Computed values

We ran HSE06 ΔSCF on r2SCAN+rVV10 geometries on a C atom (in a molecule with no bond to the surface; bonded to 3 H and O; one of 2 alike) of intact adsorbed SiMe2(OMe)2 on silanol-terminated SiO₂ (α-cristobalite, (101) face) with 4.9 single ≡Si–OH sites per nm² (coverage 0.61 × 10¹⁴ cm⁻²) (remark: not checked against measurements) and found that its core-level C 1s binding-energy shift (relative to C bonded to 3 H and O in gaseous SiMe2(OMe)2) is -0.05 eV.

We ran HSE on Al on S's site in free-standing monolayer 1T-HfS2 (remark: a further charge may be stable) and found that its most stable charge state for EF at midgap is 2 e, its highest accessible stable charge state q is 2 e and its most negative thermodynamically stable charge is 0.00 e.

We ran DD-PBE0 on r2SCAN geometries on an extra Rh atom in amorphous GeS2 (charge 0, mean over cells) (remark: not checked against measurements; a learned potential made the glass; the guest binds to a flaw of the glass in some cells; a lower path may be missing; the glass settles at the lowest site, which raises the barrier) and found that its effective migration barrier over 10 Å, measured from the lowest site is 2.08 eV.

We ran HSE06 on r2SCAN geometries on an O atom (neighbours Zn at 1.88 Å (which has 3 O), Zn at 1.95 Å (4 O), Zn at 1.99 Å (4 O), Zn at 2.00 Å (4 O); 3.8 Å from the defect) at an O vacancy with one H 3.4 Å away (charge -1; as H on metal; the missing O was bonded to 3 In and 1 Zn; the metals nearest to the vacant site are In at 1.7 Å, Zn at 2.0 Å, Zn at 2.2 Å, Zn at 2.7 Å and Zn at 3.0 Å) in non-crystalline In-Zn oxide of metal composition In:Zn = 1:3 (remark: such values missed their lab check; a learned potential made the glass; it may ionize in a larger cell; metals trap two of the electrons, and in HSE06 such forms are almost never as stable as charge +1) and found that its ¹⁷O C_Q is 3.44 MHz and its electric field gradient asymmetry parameter is 0.13.

We ran B2GP-PLYP-D3(BJ)//ωB97X-D3(BJ) on gaseous VCl3(NHtBu) (name: (tert-butylamido)trichlorovanadium) (remark: not checked against measurements; the double hybrid and the other functionals disagree; spin-contaminated) and found that its ionization energy without geometry relaxation is 6.81 eV.

When a substitutional Cd impurity at the W site (Cd(W)) in WO₃ (P2₁/c) is calculated with DD-RSH-CAM, the closest cadmium–oxygen distance, charge state +1 is 2.12 angstrom, the displacement of Cd from the lattice site in charge state +1 is 0.35 angstrom, the closest cadmium–oxygen distance, charge state 0 is 2.10 angstrom, the displacement of Cd from the lattice site in charge state 0 is 0.23 angstrom, the closest cadmium–oxygen distance, charge state -4 is 2.13 angstrom and the displacement of Cd from the lattice site in charge state -4 is 0.10 angstrom.

When an O atom (neighbours Ga at 1.87 Å (which has 4 O), Ga at 1.88 Å (4 O), Ga at 1.97 Å (4 O); 1.99 Å from the defect) at an O vacancy (charge +2; the missing O was bonded to 1 In and 2 Ga; nearest metals Ga at 2.1 Å, Ga at 2.3 Å, In at 2.4 Å, Ga at 3.1 Å and Ga at 3.2 Å) in amorphous In-Ga oxide (In:Ga = 1:5) (1 eV broadening, energy scale calibrated to ZnO's measured peak) is calculated with r2SCAN with half a core hole (remark: not checked against measurements; a learned potential made the glass; includes a lasting rearrangement of the glass), the absolute height of the 1st of 2 peaks in the oxygen K-edge absorption spectrum is 1.46 Mb and the O K-edge XAS intensity at the top of peak 2 of 2 (as a cross section) is 0.95 Mb.

We ran transition-state theory on HSE06-D3(BJ)//r2SCAN+rVV10 with a ωB97M-V cluster correction on the reaction Si-H* + GeBr4 → Si-GeBr3* + HBr (ligand exchange on a hydrogen-ended surface) on Si(100)-(2×1) with a monolayer of hydrogen (one H on every dimerized Si) (simulation cell of area 1.18 nm²) (remark: not checked against measurements) and found that its log10 of the rate constant (s⁻¹) for reaction from the adsorbed state at 300 °C is -1.3 and its log10 of the rate constant (s⁻¹) for reaction from the adsorbed state at 400 °C is 0.9.